First-principles data

Q: What does DFT-PBEsol give for monoclinic VHgCdO₄ [Cm]?
A: The net spin moment is 0.1 μB/atom.

Q: What does r2SCAN+rVV10 give for PtIrGe2 [Pmc21]?
A: The average volume per atom is 16 Å³/atom.

Task: estimate the DFT-PBEsol result for tetragonal Zr₂N [I4₁/amd] (+4.5% biaxial strain in the (001) plane, other dimensions held).
Answer: density of states N(E) averaged over approximately E_F ± 0.2 eV 0.501 states/eV per atom, ΔE vs. the undeformed cell 79.33 meV atom⁻¹ and average in-plane normal stress (+ tensile, − compressive) 15.58 GPa

Task: estimate the SCAN+rVV10 result for hexagonal In₃CuAgLa [P6̄m2].
Answer: density of states N(E) averaged over approximately E_F ± 0.2 eV 0.314 states/eV per atom

Q: What does HSE12s give for trigonal AgCdCl₃ [P3̄1m] (remark: doubtful: it relaxed to a cell whose proportions differ from the given one's by over 8%)?
A: The calculated band gap is 4.0 eV.

Q: What does HSE06+D3 give for monoclinic ZnAsS₃ [C2/m]?
A: The average volume per atom is 21 Å³/atom.

Task: estimate the hybrid DFT (HSE06) result for CaHgCl2 [R-3m].
Answer: calculated band gap 3.6 eV

Q: What does hybrid DFT (HSE06) give for W3Mo5 [Fmmm]?
A: The average volume per atom is 16 Å³/atom.